Within ωB97X-D3(BJ), the abstraction reaction MoOF4 + SiCl3 → MoOF3 + SiCl3F in the gas phase is found to have a Hirshfeld charge on the Mo in the first product of 1.05 e, a Si-F distance (new bond in the second product) of 1.58 Å, a Si-F Mayer bond order (new bond in the second product) of 1.18 and a Hirshfeld charge on the Si in the second product of 0.42 e.
oxygen atom transfer between MoO2I2 and CO to give MoOI2 and CO2 in the gas phase was studied in ωB97X-D3(BJ), where its Hirshfeld charge on the Mo in the first product equals 0.60 e, its C-O distance (new bond in the second product) equals 1.16 Å, its C-O Mayer bond order (new bond in the second product) equals 2.11 and its Hirshfeld charge on the C in the second product equals 0.35 e.
Within ωB97X-D3(BJ), the gas-phase reaction MoO2Br2 + Si(OSiH3)3 → MoO2Br + SiBr(OSiH3)3 (second reactant: a molecular model of an E′ centre, which is a threefold Si with an unpaired electron; surface modeled: silica) is found to have a Hirshfeld charge on the Mo in the first product of 0.83 e, a Si-Br distance (new bond in the second product) of 2.22 Å, a Si-Br Mayer bond order (new bond in the second product) of 1.08 and a Hirshfeld charge on the Si at the reaction site in the second product of 0.55 e.
the abstraction reaction MoO2F2 + SiH3 → MoO2F + SiH3F in the gas phase was studied in ωB97X-D3(BJ), where its Hirshfeld charge on the Mo in the first product equals 0.95 e, its Si-F distance (new bond in the second product) equals 1.61 Å, its Si-F Mayer bond order (new bond in the second product) equals 1.06 and its Hirshfeld charge on the Si in the second product equals 0.43 e.
Within ωB97X-D3(BJ), the abstraction reaction MoOF4 + SiH3 → MoOF3 + SiH3F in the gas phase is found to have a Hirshfeld charge on the Mo in the first product of 1.05 e, a Si-F distance (new bond in the second product) of 1.61 Å, a Si-F Mayer bond order (new bond in the second product) of 1.06 and a Hirshfeld charge on the Si in the second product of 0.43 e.